Calculated properties

## dimolybdenum nitride (I41/amd, no. 141), Si solute, Δμi ≤ 0 and vacancy E_f ≥ 0 as the only bounds on the rich limits, no limits from other compounds
optB86b-vdW on r²SCAN geometries results
remark: not checked against measurements; the host's order may not be its lowest; the perfect host can distort, which makes this less sure; a lower, rearranged form of the interstitial may be missing; a lower, disordered structure isn't counted; this route is in doubt
activation energy for interstitial diffusion at equilibrium under Mo-rich conditions, referenced to the most stable site: 4.70 eV
activation energy for interstitial diffusion at equilibrium under N-rich conditions, referenced to the most stable site: 4.95 eV

## gas-phase conversion of SiH2I2 to SiH3SiH2I via silylation by Si2H6 with release of SiH3I
transition-state theory with Eckart tunneling on PW6B95-D3(BJ)//ωB97X-D3(BJ) results
remark: not checked against measurements
log10 rate constant (cm3 molecule-1 s-1, 100 °C, high-P limit): -41.9
log10 rate constant (cm3 molecule-1 s-1, 200 °C, high-P limit): -36.1
log10 rate constant (cm3 molecule-1 s-1, 300 °C, high-P limit): -32.2
log10 rate constant (cm3 molecule-1 s-1, 400 °C, high-P limit): -29.5

## bare W(110), surface W atom (bonded to H and 10 W; level with the adsorbate-free surface's top heavy atom) beside reacted SiH3(NiPr2) (split into C6H16NSi (on W) and H (on W)), coverage 0.88 per nm²
r²SCAN on r²SCAN+rVV10 geometries results
remark: other products may be lower
initial-state Bader charge of W (no core hole): 0.12 e
Bader charge on W in the core-hole state, including the charge of the hole: -0.46 e

## zinc-blende Si0.5Ge0.5, substitutional N impurity at the Si site, ordered alloy, total magnetic moment 1 μB for q = 0 and 0 μB for q = -1, metastable configuration for q = -1
HISS results
remark: the same atoms are lower as another defect; such values missed their lab check
luminescence band width at 0 K for capture of an electron by the defect with charge 0: 0.07 eV
FWHM at 0 K of the luminescence from hole capture by a centre of charge -1: 0.08 eV

## P21/c HfO2 co-doped with 12.5% Sc on the cation sublattice and 6.25% F on the anion sublattice, relaxed lattice parameters and positions (zero stress), one Hf28Sc4O60F4 SQS, no configurational averaging
HSE06 results
remark: not checked against measurements
shortest cell edge in the pseudocubic setting: 5.137 Å
intermediate pseudocubic lattice constant: 5.162 Å
long-axis lattice parameter of the pseudocubic cell: 5.306 Å

## near-interface N dangling bond back-bonded to three Ga for SiO₂ on polar Al₀.₂₅Ga₀.₇₅N faces, Al₀.₂₅Ga₀.₇₅N side, 1.1 Å from interface 2 (N-polar (000-1) Al₀.₂₅Ga₀.₇₅N/SiO₂), EF = 0 at the VBM of Al₀.₂₅Ga₀.₇₅N, molecular H₂ reservoir
HSE06 results
remark: one site in one model; not checked against measurements
E^f (q = 0), H-passivated site as reference: 2.70 eV
E^f (q = -1), H-passivated site as reference: 4.63 eV

## a-InGaZnO4 (low density, 4.75 g/cc), Zn atom (with a share of the trapped electrons; neighbours O at 1.93, 1.94 and 2.03 Å; nearest metal In at 2.64 Å; 1.99 Å from the defect) at an O vacancy holding one H (charge -1; as H on metal; the missing O was bonded to 1 In, 1 Ga and 1 Zn; nearest metals In at 2.0 Å, Zn at 2.0 Å, Ga at 2.0 Å, Ga at 3.0 Å and Zn at 3.7 Å)
LAK ΔSCF on r²SCAN geometries results
remark: not checked against measurements; a learned potential made the glass; it may ionize in a larger cell; metals trap two of the electrons, and in HSE06 such forms are almost never as stable as charge +1; without the cell's charged background, about 0.2 eV higher per unit of positive charge
Zn 2p core-level binding energy shift relative to the Zn average in the defect-free film: -0.91 eV

## β-Si3N4(0001) surface terminated with 6.0 NH2 and 6.0 NH per nm², band of the bend of NH bonded to two Si (the lower in wavenumber of 2 such; one mode per cell) at the reacting site after the step N-H* + SiMe2(NMe2)2 → N-SiMe(NMe2)2* + CH4, simulation cell of 1.5 nm²
rev-vdW-DF2 results
remark: not checked against measurements; the product may have lower forms
IR intensity per cell with the field normal to the surface: 1.0 km/mol

## zinc and hafnium co-doped GaN, rocksalt phase, at 25% and 25% of the cation sites, respectively, relaxed lattice parameters and positions (zero stress), one Ga24Zn12Hf12N48 SQS, no configurational averaging
r²SCAN+rVV10 results
mean net Bader charge of Ga: 1.71 e
mean net Bader charge of Hf: 2.43 e
mean net Bader charge of Zn: 1.17 e
mean net Bader charge of N: -1.75 e

## the gas-phase dissociation AsOI → AsO + I
B2GP-PLYP-D3(BJ)//ωB97X-D3(BJ) results
remark: not checked against measurements
bond dissociation energy at 0 K: 2.17 eV

## Ir_i in amorphous Ta36Si14N50, starting positions at the largest voids, after relaxation, mean over sites
RPBE on r²SCAN geometries results
remark: the same calculation in r2SCAN missed its lab check; a learned potential made the glass; the glass settled further at some sites; single hops understate the barrier to diffusion
migration barrier of the lowest-energy single hop, relative to its starting site: 1.60 eV
insertion energy at the transition state of the easiest hop, with respect to bulk Ir: 2.07 eV

## the gas-phase dissociative electron attachment e⁻ + MnI3 → MnI2 + I⁻
r²SCAN-D4//ωB97X-D3(BJ) results
remark: not checked against measurements
Eth (thermochemical, 0 K): -1.99 eV

## pre-reactive complex for gas-phase ligand exchange between YCl3 and Al(CH3)3 to form Y(CH3)Cl2 and Al(CH3)2Cl, singlet state
ωB97M-V//ωB97X-D3(BJ) results
remark: not checked against measurements
H − H(separated reactants) at 298 K: -76.5 kJ mol⁻¹

## bare Cu(111) surface, reaction Si(nBu)(OH)3 → C4H11O3Si* + H* (by O-H scission; Si(nBu)(OH)3 = butyltrihydroxysilane), supercell area of 0.88 nm²
optB88-vdW//r²SCAN+rVV10 results
remark: not checked against measurements
reaction energy before product desorption, relative to the separated reactants: -1.04 eV

## gaseous TiCl3(StBu)⁻, doublet, anion of: (tert-butanethiolato)trichlorotitanium
ωB97X-D3(BJ) results
highest Hirshfeld spin population among the chlorine atoms: 0.04
Hirshfeld spin population on the tert-butanethiolato ligand: 0.04

## amorphous 2:2:1 indium-gallium-zinc oxide, H atom (neighbours Zn at 1.64 Å (which has 3 O), In at 1.93 Å (5 O); nearest O at 2.63 and 2.75 Å) at interstitial H (charge -1; as H on metal; nearest metals Zn at 1.6 Å, In at 1.9 Å, In at 3.0 Å, Zn at 3.3 Å and Zn at 3.3 Å)
r2SCAN results
remark: such values missed their lab check, which had only other elements; a learned potential made the glass; usually not the lowest form at this charge; includes a lasting rearrangement of the glass
²H NMR quadrupolar coupling parameter C_Q: 0.056 MHz
quadrupolar asymmetry: 0.42

## gaseous TiCl(NMe2), name: chloro(dimethylamido)titanium
B2GP-PLYP-D3(BJ)//ωB97X-D3(BJ) results
remark: not checked against measurements; a ground state's spin is unsure; spin-contaminated
adiabatic electron affinity (EA_a): 0.54 eV
vertical detachment energy of the anion: 0.59 eV

## the gas-phase dissociative electron attachment e⁻ + LuI3 → LuI2⁻ + I
CCSD(T)//ωB97X-D3(BJ) results
remark: not checked against measurements
Eth (thermochemical, 0 K): 1.71 eV

## gas-phase dissociative ionization e⁻ + AlH2(NEt2) → AlH(NEt2)⁺ + H + 2 e⁻
CCSD(T)//ωB97X-D3(BJ) results
remark: not checked against measurements
Eth (thermochemical, 0 K): 9.76 eV

## 3R-tantalum carbosulfide, r²SCAN geometry
r²SCAN + Boltzmann transport with a constant relaxation time results
remark: this method missed its lab check on Hall coefficients for a constant mean free path; without dispersion, so weakly bound layers or chains may lie too far apart; so anisotropic that a polycrystal's value can lie far from the mean; numerically unsure, as it hardly conducts in one direction
ordinary low-field Hall coefficient RH for B ∥ a at 295 K (negative for electrons): 3.68 ×10⁻¹⁰ m³/C
weak-field ordinary Hall constant at 295 K for a c-axis field (positive if hole-like): -1.95 ×10⁻¹⁰ m³/C
direction-averaged ordinary low-field Hall coefficient RH at 295 K (negative for electrons): 1.81 ×10⁻¹⁰ m³/C

## SrTiO3 perovskite with 2 Nd on Sr sites and 1 strontium vacancy per 4 f.u., most stable configuration found, fully relaxed, monoclinic Cm, pseudocubic a ≤ b ≤ c
LDA results
remark: the same calculation in PBEsol on the r2SCAN+rVV10 structure missed its lab check
high-frequency dielectric constant along a: 6.36
b-axis optical permittivity: 6.30
optical permittivity ε∞ along c: 6.35

## rhombohedral YOF (R-3m), interstitial Mo, in the growth that favours it most, with chemical potentials relative to the elements of 0 eV for Mo
r²SCAN with HSE06 band edges results
remark: a lower state may be missing; not checked against measurements
formation energy at the VBM for charge state +2: -2.35 eV
formation energy at the VBM for charge state +1: 1.65 eV
formation energy at the VBM for charge state 0: 7.09 eV
defect formation enthalpy with the Fermi energy at midgap: 4.28 eV

## the gas-phase reaction Hf(OMe)3(OtBu) → Hf(OH)(OMe)3 + Me2C=CH2
transition-state theory on CCSD(T)//PBE0-D3(BJ) results
remark: not checked against measurements
common logarithm of the unimolecular rate coefficient in the high-pressure limit (s⁻¹), 200 °C: -15.9
common logarithm of the unimolecular rate coefficient in the high-pressure limit (s⁻¹), 300 °C: -10.7
common logarithm of the unimolecular rate coefficient in the high-pressure limit (s⁻¹), 400 °C: -7.1

## gallium mononitride, substitutional Sb impurity at the N site, charge +1, spin 1/2, about C1 symmetry, nucleus: Ga with 3 N at 1.93 Å and 1 Sb at 2.40 Å, 2.4 Å from the atom with the most spin
HSE06 results
CQ(⁶⁹Ga): 19.6 MHz
η_EFG: 0.06
site spin magnetisation (Voronoi-cell integration): -0.002 electrons
l = 0 projected spin population in the atom's PAW sphere: -0.002 electrons
p-projected spin magnetization within the atom's PAW sphere: -0.006 electrons
Nd↑ − Nd↓ in the atom's PAW sphere: 0.002 electrons

## tetragonal polymorph of ZrO2 (P42/nmc) with germanium replacing 6.25% of the host cations, polar-phase (111) in-plane lattice, ε∥ = +3%, this phase in its lowest-energy epitaxial orientation, single quasirandom Zr30Ge2O64 supercell
r2SCAN results
remark: the same calculation in r2SCAN+rVV10 missed its lab check; the tetragonal cell is distorted, and is tetragonal only on average
εr^S (static, mean): 35.4
strain-clamped static relative permittivity normal to the film, c axis at about 55° to the normal: 25.7
lowest principal static dielectric constant at constant strain: 19.7
middle eigenvalue of the static dielectric tensor at fixed strain: 29.2
highest principal component of the static clamped-strain permittivity: 57.2

## H-covered (0001) face of 4H-SiC, reaction SiH3(g) + H* → SiH4(g) (abstraction by a radical) at a surface Si atom, surface supercell of 0.98 nm²
HSE06-D3(BJ)//r²SCAN+rVV10 with a CCSD(T) cluster correction results
remark: not checked against measurements
adsorption energy before reaction, E(adsorbed) − E(separated): -0.21 eV
reaction energy from separated reactants to separated products: -0.01 eV
reaction energy excluding product desorption (separated reactants to adsorbed products): -0.15 eV
energy of desorption of the gaseous product: 0.14 eV

## gas-phase oxidative addition Ir(acac)(cod) + HI → IrH(acac)(cod)I, acac: acetylacetonate, cod: 1,5-cyclooctadiene
PBE0-D3(BJ)//ωB97X-D3(BJ) results
remark: the same calculation in ωB97M-V missed its lab check on activation energies
ΔH‡ (298 K, singlet path, vs. separated reactants): -30.4 kJ mol⁻¹

## a rearranged form of amorphous Al2O3 with OH, after adsorbing 3.6 HF per nm², 1.11 nm² cell
RPBE//r²SCAN+rVV10 results
remark: a rebuilt layer, which a real surface needn't reach; one patch of a glass that a learned potential made
ΔV_vac relative to the unmodified surface, referenced to the bulk-like potential in the slab interior: 0.21 eV

## methylated a-SiO2 slab modeling SiOCH, bearing 2.8 Si-CH3 groups and 1.4 OH groups per nm², 1-hexyne adsorbed, supercell area of 1.45 nm²
transition-state theory on rev-vdW-DF2//r²SCAN+rVV10 results
remark: not checked against measurements; one patch of a glass that a learned potential made; the slab may have a lower form
Arrhenius activation energy for molecular desorption (250 °C): 0.62 eV
log10 of the first-order rate constant for molecular desorption in s⁻¹ at 150 °C: 9.7
log10 of the first-order rate constant for molecular desorption in s⁻¹ at 250 °C: 11.2
log10 of the first-order rate constant for molecular desorption in s⁻¹ at 350 °C: 12.1
log10 of the first-order rate constant for molecular desorption in s⁻¹ at 450 °C: 12.8

## gas-phase reaction Si(OiPr)4 → Si(OiPr)3 + OiPr
ωB97M(2)//PBE0-D3(BJ) results
remark: not checked against measurements
BDE_298: 535.4 kJ mol⁻¹

## ring-closed CH(SiI3)CHCHCHCH adsorbed on the silicon-terminated (111) face of NiSi2
RPBE//rev-vdW-DF2 results
remark: the same calculation in rev-vdW-DF2 missed its lab check
ΔE_ads (negative for stable adsorption): -0.12 eV
ΔEf [HI(g)/SiH4(g)/CH4(g)/H2(g) reference]: 4.75 eV

## pristine Co(0001), C atom (bonded to H and 2 C) of intact adsorbed aniline, adsorbed at an areal density of 1.19/nm²
PBEsol ΔSCF on r²SCAN+rVV10 geometries results
remark: its lab check passed, but had no case like this
C 1s core-level binding energy relative to EF (calibrated against one experimental peak): 284.82 eV